At the r2SCAN molecular dynamics level, one impact of a neutral 50 eV Ar atom on Si0.5Ge0.5(100)-(2×1), with one Cl on each dimer atom (incident along the normal, aimed at a point 0.1 Å from the highest Si atom, on a line that passes 0.64 Å from Cl 1.9 Å above the top and 0.10 Å from Si at the top, slab at 0 K) (remark: one trajectory, not a mean) shows a distance of closest approach between the projectile and any Cl atom of 1.44 Å, a distance of closest approach between the projectile and any Ge atom of 1.94 Å, a distance of closest approach between the projectile and any Si atom of 2.60 Å, a max. recoil energy (target Si atoms) of 7.59 eV, a max. recoil energy (target Ge atoms) of 11.37 eV and a max. recoil energy (target Cl atoms) of 30.94 eV.